{"compound": "Ni6Si2B", "space_group": "P-62m", "method": "r2SCAN meta-GGA", "Im ε_inter at ħω = 3 eV": 12, "Im ε_inter at ħω = 5 eV": 8.1}